First-principles data

formula; symmetry; method; result
CaCo4; I4/mmm; DFT (PBE); "largest local moment 1.70 μ_B; spontaneous magnetization 0.96 T; abs((N_↑ − N_↓)/(N_↑ + N_↓)) at EF 48 %; FM stabilisation energy against the most favourable competing order 73.8 meV per magnetic atom"
Li11Sn3; Immm, #71; DFT (PBE); formation enthalpy -0.25 eV atom⁻¹